Calculated properties

the study of adsorption in HSE06+D4 (starting from r²SCAN+rVV10's structures) gives the (110) surface of chalcopyrite ZnSnAs2 (I-42d) a NH3 adsorption energy (HSE06+D4) of -1.23 eV. the study of adsorption in HSE06+D4 (starting from r²SCAN's structures) gives the Ba1 O4 Y2(001) surface (Pnma) a NH3 adsorption energy (HSE06+D4) of -0.95 eV.